Computed values

B at the Σ11 (113)[1-10] symmetric tilt grain boundary in fcc Au, one solute atom per 0.71 nm²; DFT (r2SCAN) (remark: not checked against measurements); free-surface segregation energy from an interstitial site in bulk Au (negative if bound) (solute at its most stable site on either fracture surface) -0.95 eV